| compound | space group | system | lab value | functional | remark | result |
|---|---|---|---|---|---|---|
| Co2Cu3Al3 | P-6m2 | - | - | SevenNet-l3i5 (machine-learned potential) | - | lowest zone-center optical phonon frequency (negative if imaginary) 31.97 cm⁻¹ |
| γ-TiAl | P4/mmm | -1% uniaxial strain along [100] | - | PBEsol | - | lowest zone-center optical phonon frequency (negative if imaginary) 269.8 cm⁻¹ |
| B2 AuMg | Pm-3m | +2.4% uniaxial strain along [001] | - | PET-OMat-S (machine-learned potential) | - | lowest zone-center optical phonon frequency (negative if imaginary) 184.5 cm⁻¹ |
| PtCu2Au | No. 216 | - | - | EAM (force field) | - | lowest zone-center optical phonon frequency (negative if imaginary) 120.2 cm⁻¹ |
| B2 TiRu | Pm-3m | -1.6% biaxial strain in the (110) plane | - | r2SCAN | - | lowest zone-center optical phonon frequency (negative if imaginary) 228.7 cm⁻¹ |
| body-centered tetragonal ZnO | - | -2.25% uniaxial strain along [100], other dimensions held | - | PBEsol | - | lowest zone-center optical phonon frequency (negative if imaginary) 39.37 cm⁻¹ |
| VTiTa2B4 | No. 10 | - | - | PET-OMat-S (machine-learned potential) | - | lowest zone-center optical phonon frequency (negative if imaginary) 143.5 cm⁻¹ |
| NbTaC2 | No. 44 | - | - | PBEsol | - | lowest zone-center optical phonon frequency (negative if imaginary) 124.3 cm⁻¹ |
| ZrSiO4 | No. 65 | - | - | PET-OMat-S (machine-learned potential) | - | lowest zone-center optical phonon frequency (negative if imaginary) 140.1 cm⁻¹ |
| ThGa2 | P6/mmm | - | - | r2SCAN | - | lowest zone-center optical phonon frequency (negative if imaginary) 29.71 cm⁻¹ |
| orthorhombic perovskite TiBaO3 | - | at 2.5 GPa | TiBaO3 (P4mm) at ambient pressure: electronic permittivity 5.76 (square of refractive index); TiBaO3 (orthorhombic, Amm2) at ambient pressure: refractive index 2.395 (at 589 nm, least principal value) | PBEsol | - | lowest zone-center optical phonon frequency (negative if imaginary) -64.57 cm⁻¹; mean electronic dielectric constant ε∞ 6.306; isotropically averaged refractive index n(λ → ∞) 2.511 |
| In4PAs3 | No. 156 | - | - | PBE | - | lowest zone-center optical phonon frequency (negative if imaginary) 33.18 cm⁻¹ |
| melonite (NiTe2) | - | +1.5% biaxial strain in the (10-10) plane, other dimensions held | - | PBE+D3(BJ) | - | lowest zone-center optical phonon frequency (negative if imaginary) 75.54 cm⁻¹ |
| Nb3TaSb4 | No. 25 | - | - | r2SCAN | - | lowest zone-center optical phonon frequency (negative if imaginary) 54.79 cm⁻¹ |
| Ni2Pt2SiGe3 | No. 6 | - | - | MACE-MPA-0 (machine-learned potential) | - | lowest zone-center optical phonon frequency (negative if imaginary) 73.45 cm⁻¹ |
| α-NiS | No. 194 | +1% uniaxial strain along [1-100] | - | LDA | - | lowest zone-center optical phonon frequency (negative if imaginary) 97.03 cm⁻¹ |
| Mn2LiInO4 | No. 25 | - | - | SevenNet-0 (machine-learned potential) | - | lowest zone-center optical phonon frequency (negative if imaginary) 73.44 cm⁻¹ |
| CsLiClBr | R3m | - | - | PBE | doubtful | lowest zone-center optical phonon frequency (negative if imaginary) -76.56 cm⁻¹ |
| Bi4P | I4/mmm | - | - | PET-OMAD-S (machine-learned potential) | doubtful: it relaxed to a cell whose proportions differ from the given one's by over 8% | lowest zone-center optical phonon frequency (negative if imaginary) -85.09 cm⁻¹ |
| tetradymite-type Sb2SeTe2 | R-3m | - | - | PBE+D3(BJ) | - | lowest zone-center optical phonon frequency (negative if imaginary) 49.43 cm⁻¹ |
| P | - | two-dimensional structure, +0.8% uniaxial strain along a shortest lattice vector | - | PBEsol | - | lowest zone-center optical phonon frequency (negative if imaginary) 108.5 cm⁻¹ |
| cubic SnBaO3 | - | +2.4% biaxial strain in the (110) plane | - | PET-OMAD-S (machine-learned potential) | - | lowest zone-center optical phonon frequency (negative if imaginary) 88.34 cm⁻¹ |
| 1T-TiSe2 | - | at 3 GPa | - | optB88-vdW | - | lowest zone-center optical phonon frequency (negative if imaginary) 140.3 cm⁻¹ |
| CdI2-type NiO2 | - | -0.75% biaxial strain in the (0001) plane | - | PET-OMAD-S+D3(BJ) (machine-learned potential) | - | lowest zone-center optical phonon frequency (negative if imaginary) 490.9 cm⁻¹ |
| IrSb3 | Im-3 | -0.8% uniaxial strain along [111] | - | PBEsol | - | lowest zone-center optical phonon frequency (negative if imaginary) 80.30 cm⁻¹ |
| InAlSb2 | R3m | - | - | PBE | - | lowest zone-center optical phonon frequency (negative if imaginary) 39.81 cm⁻¹ |
| Al3Co | No. 123 | +0.8% biaxial strain in the (001) plane | - | PET-OMat-S (machine-learned potential) | - | lowest zone-center optical phonon frequency (negative if imaginary) 60.93 cm⁻¹ |
| ZnLi6S4 | No. 186 | - | - | PBEsol | - | lowest zone-center optical phonon frequency (negative if imaginary) 81.58 cm⁻¹ |
| Hf2VTiSi4 | Pm | - | - | SevenNet-0 (machine-learned potential) | - | lowest zone-center optical phonon frequency (negative if imaginary) 81.32 cm⁻¹ |
| Cu2Pt | No. 164 | - | - | PET-MAD-S 1.6 (machine-learned potential) | - | lowest zone-center optical phonon frequency (negative if imaginary) 82.37 cm⁻¹ |
| NiPS3 | - | two-dimensional structure | - | r2SCAN | doubtful | lowest zone-center optical phonon frequency (negative if imaginary) 101.8 cm⁻¹ |
| CrN | No. 194 | - | - | PET-OMat-S (machine-learned potential) | - | lowest zone-center optical phonon frequency (negative if imaginary) -123.9 cm⁻¹ |